{"compound": "Ag1 Ir1 Si2", "space_group": "Pmn21", "system": "(100) surface, 7.1 Å slab", "method": "GGA-PBEsol", "surface energy per unit area [J/m2]": 1.09}
{"compound": "Ir2 Ru1", "space_group": "P-3m1", "system": "(0001) surface, 20.1 Å slab", "method": "GGA-PBE", "surface energy per unit area [J/m2]": 2.02}
{"compound": "ordered Sc0.5Ga0.5N", "space_group": "P3m1", "system": "(11-20) surface, 10.1 Å slab", "method": "optB86b-vdW", "remark": "doubtful: it includes the strain energy of another functional's geometry", "surface energy per unit area [J/m2]": 1.55}
{"compound": "Bi2O3", "space_group": "P-421c", "system": "(001) surface, 11.1 Å film", "method": "GGA-PBEsol", "surface energy per unit area [J/m2]": 0.58}
{"compound": "MoN", "space_group": "P63/mmc", "system": "(10-10) surface, 12.3 Å film", "method": "GGA-PBEsol", "surface energy per unit area [J/m2]": 2.34}
{"compound": "ordered AlP0.5As0.5", "space_group": "R3m", "system": "(11-20) surface, 7.9 Å slab", "method": "RPBE", "remark": "doubtful: it includes the strain energy of another functional's geometry", "surface energy per unit area [J/m2]": 0.66}
{"compound": "θ-Al2Cu", "system": "(100) surface, 12.2 Å slab", "method": "EAM (force field)", "surface energy per unit area [J/m2]": 1.31}
{"compound": "NbReSi", "space_group": "P-62m", "system": "(10-10) surface, 5.9 Å film", "method": "r²SCAN", "remark": "doubtful: it includes the strain energy of another functional's geometry", "surface energy per unit area [J/m2]": 2.85}
{"compound": "scheelite-type zirconium silicate", "system": "(001) surface, 10.6 Å slab", "method": "GGA-PBE", "surface energy per unit area [J/m2]": 0.85}
{"compound": "Na1 Nb1 O2", "space_group": "P63/mmc", "system": "(11-20) surface, 6.0 Å slab", "method": "GGA-PBE", "surface energy per unit area [J/m2]": 1.69}
{"compound": "As1 In3 Sb2", "space_group": "Imm2", "system": "(010) surface, 20.7 Å slab", "method": "r²SCAN", "surface energy per unit area [J/m2]": 0.44}
{"compound": "P1 Sn1 Sr1", "space_group": "P4/nmm", "system": "(100) surface, 8.6 Å slab", "method": "revPBE", "remark": "doubtful: it includes the strain energy of another functional's geometry", "surface energy per unit area [J/m2]": 0.65}
{"compound": "cubic gallium arsenide", "system": "(110) surface, 8.0 Å slab", "method": "r²SCAN", "remark": "doubtful: it includes the strain energy of another functional's geometry", "surface energy per unit area [J/m2]": 0.71, "measured": "surface energy 0.73 J/m² (single crystal, (110) face, indentation bend fracture)"}
{"compound": "C1 Ca1 F1 K1 O3", "space_group": "P-6m2", "system": "(11-20) surface, 12.7 Å slab", "method": "PBE+D3", "remark": "doubtful: it includes the strain energy of another functional's geometry", "surface energy per unit area [J/m2]": 0.58}
{"compound": "Au1 Pt3", "space_group": "Pm-3m", "system": "(111) surface, 11.6 Å slab", "method": "GGA-PBEsol", "remark": "doubtful: it includes the strain energy of another functional's geometry", "surface energy per unit area [J/m2]": 1.71}
{"compound": "ordered Ge2.5Si1.5C", "space_group": "R3m", "system": "(11-20) surface, 3.6 Å slab", "method": "GGA-PBEsol", "surface energy per unit area [J/m2]": 0.65}